crystal  system  theory  remark  transition level above valence band of 4H-SiC (+1/0) [eV]
C dangling bond (backed by three Si, a C adatom over a second-layer C) with added H near the interface of SiO2 on the polar faces of 4H-SiC (model 2)  0.4 Å into the amorphous SiO$_{2}$ from interface 1, the Si face (0001) of 4H-SiC against SiO$_{2}$  TASK  one site in one model; one charge is only metastable; a lower structure may be missing; the defect moves or rebonds away from this site; the same calculation in HSE06 missed its lab check  -0.58
O-vacancy defect near the Al$_{2}$O$_{3}$–4H-SiC(0001) interface  2.2 Å into amorphous Al$_{2}$O$_{3}$ from interface 2 (C face, (000-1), of 4H-SiC), site bonded to 3 Al  TASK  one site in one model; a metastable level in HSE06; includes a wider rearrangement of the stack; the same calculation in HSE06 missed its lab check  1.48